DFT results

When Cu₃TaS₂Te₂ (space group Cmm2) (at p = 2 GPa) is calculated with PBEsol, the computed bandgap energy is 1.08 eV. When Ti₃NbMoAl (space group I4/mmm) is calculated with PET-MAD-S 1.6 (machine-learned potential), the softest optical mode frequency at q = 0 (negative if unstable) is 86.63 cm⁻¹.